Calculated properties

(Al, P)-codoped t-Hf$_{0.5}$Zr$_{0.5}$O$_2$ (P42/nmc) with dopants on 3.12% and 3.12% of cation sites, respectively, no applied stress, one SQS realization with cell contents Hf$_{15}$Zr$_{15}$AlPO$_{64}$ / DFT-PBEsol (remark: not checked against measurements; the tetragonal cell is distorted, and is tetragonal only on average; the cell is held, and may deform if free) / ε$_∞$ (mean) 5.24
fluorinated ($\bar{1}$11) surface of monoclinic HfO$_2$ with 18.3 fluorine atoms per square nanometer, one impact of a neutral 25 eV Ar atom, incident at 30° from the normal, on a line that passes 1.72 Å from F 1.0 Å above the top and 1.09 Å from Hf 0.5 Å below the top, slab at 0 K, depths below the host's highest atom, negative above it / r2SCAN molecular dynamics (remark: one trajectory, not a mean) / E$_{kin}$,proj(t = 1.2 fs) 25.02 eV / E$_{kin}$,proj(t = 7.1 fs) 24.95 eV / E$_{kin}$,proj(t = 13 fs) 24.39 eV / E$_{kin}$,proj(t = 19 fs) 22.78 eV / E$_{kin}$,proj(t = 25.1 fs) 20.93 eV / E$_{kin}$,proj(t = 31.5 fs) 16.08 eV
(111) face of bare nickel, ordered monolayer of the alkyne C10H18 (R-C≡CH → RCC* + ½ H2, R = octyl), molecular coverage 5.5 nm⁻², 2 per periodic cell / optB88-vdW on rev-vdW-DF2 geometries (remark: this kind of calculation missed its lab check; such changes were mostly too negative; noisy by about 0.05 eV) / work function shift relative to the uncoated surface -1.47 eV
reaction Ru(cyclo[C(CHCH3)CHCHCHCH])* → Ru* + cyclo[C(CHCH3)CHCHCHCH]* on Ru/Si-terminated CsCl-type RuSi(110) precovered with 12.3 Si per nm², surface cell area 0.97 nm² / harmonic transition-state theory on r2SCAN+rVV10//rev-vdW-DF2 (remark: the same calculation in rev-vdW-DF2 missed its lab check on clean surfaces' barriers; the surface itself rearranges) / log10 of the rate constant of the forward reaction in s⁻¹ at 200 °C 0.3 / log10 of the rate constant of the forward reaction in s⁻¹ at 300 °C 2.7 / log10 of the rate constant of the forward reaction in s⁻¹ at 400 °C 4.4 / log10 of the site-normalized backward rate constant in s⁻¹ at unit coverages, 300 °C 0.4
Mo (Im-3m), C-P pair (interstitial C and P on Mo's site), 108-site supercell / RPBE on rescaled r2SCAN geometries (remark: not checked against measurements; the interaction reaches far, so further shells and periodic images may matter; only an order of magnitude, with no vibrational entropy) / log₁₀ K$_{eq}$ for the pairing reaction X + Y ⇌ XY at 100 °C (dilute limit, concentrations normalized per host atom) 11.1 / log₁₀ K$_{eq}$ for the pairing reaction X + Y ⇌ XY at 400 °C (dilute limit, concentrations normalized per host atom) 6.3
Ga-doped layered hexagonal Zn$_{0.67}$Mg$_{0.33}$O with charge-compensating cation vacancies (Ga on 8.33%, vacancies on 4.17% of cation sites), layers held flat, no applied stress, one SQS realization with cell contents Zn$_{26}$Mg$_{16}$Ga$_4$O$_{48}$ / HSE06 on r2SCAN+rVV10 geometries (remark: this method missed its lab check) / theoretical band-gap energy (counting any defect levels) 3.28 eV
GaN(10$\bar{1}$0) with one NH$_2$ on each top Ga and one H on each top N, after adsorption of 8.1 HCl per nm², reaction HCl(g) → HCl(surface, split or whole), 0.99 nm² surface cell / RPBE//r2SCAN+rVV10 (remark: not checked against measurements) / mean reaction energy between zero coverage and this coverage -1.06 eV / avg. reaction energy, initial coverage 6.1 nm⁻², final coverage as stated -1.54 eV
P42/nmc tetragonal Hf$_{0.5}$Zr$_{0.5}$O$_2$, Mg on 6.25% of cation sites, compensating O vacancies on 3.12% of O sites, epitaxially strained to the (111) plane of the polar phase at -2% biaxial strain, in its own lowest-energy orientation, single Hf$_{15}$Zr$_{15}$Mg$_2$O$_{62}$ SQS / r2SCAN+rVV10 (remark: the tetragonal cell is distorted, and is tetragonal only on average) / Mg effective coordination number 5.0 / d$_{mean}$(Mg), bond length 2.075 Å / Hf effective coordination number 6.5 / d$_{mean}$(Hf), bond length 2.123 Å / Zr effective coordination number 6.7 / d$_{mean}$(Zr), bond length 2.149 Å